We ran ωB97M-V/SMD//B3LYP-D4 with no outer waters on the aqueous [CeO(H$_2$O)$_6$]²⁺ ion (spin singlet, pentagonal-bipyramidal coordination) and found that its Wiberg bond order from Ce to oxo is 2.30, its lowest Wiberg bond order from Ce to water is 0.31 and its highest Wiberg bond order from Ce to water is 0.32.